| Compound | System | Functional | Shortest In-Cu bond length between adsorbate and surface [angstrom] |
|---|---|---|---|
| (bis(trimethylsilyl)amido)diethylindium adsorbed on bare Cu(111) | coverage 0.67 per nm², intact | rev-vdW-DF2 | 2.79 |